First-principles data

2H-tungsten diselenide, O in an interstitial position by DD-RSH-CAM → closest oxygen–tungsten distance, charge state 0 1.97 angstrom